Calculated properties

Zr3TiO8 (P-43m, no. 215)
functional: HSEsol
computed band gap: 5.12 eV

KClF2 (R-3m, no. 166)
functional: PBEsol
computed band gap: 3.31 eV

Ca4PBiO (I4mm, no. 107), +1% biaxial (100) strain at constant perpendicular cell length
functional: HSE06@PBE
computed band gap: 1.91 eV

GeBi2Sb2Te7 (P3m1, no. 156), +1.5% biaxial (0001) strain at constant perpendicular cell length
functional: HSE06@PBE
remark: doubtful: the step to a band edge, which was taken from another method's bands, may not hold here
computed band gap: 0.46 eV